DFT (PBE) predicts that NaLiCdSiO4 (Pmm2) (remark: doubtful: it includes the strain energy of another functional's geometry) has an energy of mixing from Li2CdSiO4 and Na2CdSiO4 in the Pmm2 structure of -6.138 meV/atom.